formula	case	functional	remark	segregation energy from the film's middle (negative if favorable) [eV per Nd]
a free-standing (-111) film of 6 cation layers cut from monoclinic (P21/c) HfO2	bare, doped with 2 Nd for Hf and 1 O vacancy per 44 Å² cell, dopants in the second cation layer	r2SCAN on r2SCAN+rVV10 geometries	the same calculation in r2SCAN+rVV10 missed its lab check	-0.327